tetragonal La2NiN2 (I4/mmm)
functional: r²SCAN
volume: 17.0 Å³ per atom

rhombohedral Be3Ti4N6 (R3m)
functional: r²SCAN
bulk modulus: 265 GPa